Calculated properties

We ran DFT-LDA on a rutile TiO2 supercell (16 formula units) containing 1 oxygen vacancy and 2 Al substituting for Ti ((101) film, biaxial strain ε = -1%, minimum-energy configuration among those sampled, P1, ideal rutile coordinate system) (remark: the same calculation in r2SCAN+rVV10 missed its lab check; the rutile cell can't hold a distortion that may lower it; for one orientation of the dopants; the cell is polar, so this may be a frozen ferroelectric's response; r2SCAN+rVV10 missed a lab check of how strain shifts anatase's soft mode; undoped rutile TiO2 comes out much too soft) and found that its soft-mode frequency along the a axis is 92 cm^-1, its soft-mode frequency (E ∥ b) is 92 cm^-1, its soft phonon frequency for polarization along c is 68 cm^-1, its relative contribution of the soft mode to the lattice dielectric constant along a is 0.16, its soft-mode dielectric strength normalised to the sum over all polar phonons (E ∥ b) is 0.22 and its fraction of the c-axis ionic permittivity due to the soft mode is 0.52.

When perovskite KNbO3 ((001) film at -1% biaxial strain, space group Cm, pseudocubic axes a ≤ b) is calculated with r2SCAN+rVV10 (remark: this method missed its lab check; functionals give different space groups; the cell is polar, so this may be a frozen ferroelectric's response; r2SCAN+rVV10 missed a lab check of how strain shifts anatase's soft mode), the soft-mode frequency along the a axis is 121 cm^-1, the soft-mode frequency (E ∥ b) is 121 cm^-1, the soft phonon frequency for polarization along c is 294 cm^-1, the relative contribution of the soft mode to the lattice dielectric constant along a is 0.57, the soft-mode dielectric strength normalised to the sum over all polar phonons (E ∥ b) is 0.57 and the fraction of the c-axis ionic permittivity due to the soft mode is 0.66.